DFT results

Q: What does DFT-r2SCAN give for Cu8Ag (Immm)?
A: The volume is 12.1 Å³/atom.

Task: estimate the r2SCAN+rVV10 result for Zn3Rh4As (#123).
Answer: volume 13.3 Å³/atom

Task: estimate the DFT-r2SCAN result for RhOs3 (#187).
Answer: ΔEf 0.01 eV/atom

Task: estimate the DFT-r2SCAN result for MnPt2Se6 (C2/m).
Answer: calculated band gap 0.54 eV